Computed values

* m-HfO2, substitutional vanadium on the hafnium site, charge 0, spin 1/2, about C1 symmetry, nucleus: O with 3 Hf at 2.14 to 2.25 Å and 1 V at 2.18 Å, 2.18 Å from the atom with the most spin: DD-PBE0 on HSE06 geometries isotropic hyperfine interaction with the oxygen-17 nucleus 2.49 MHz, ¹⁷O anisotropic HFCC A_aniso (A∥ = A_iso + 2A_aniso) -2.58 MHz, ¹⁷O nuclear quadrupole coupling e²Qq/h -1.88 MHz, site spin magnetisation (Voronoi-cell integration) 0.004 electrons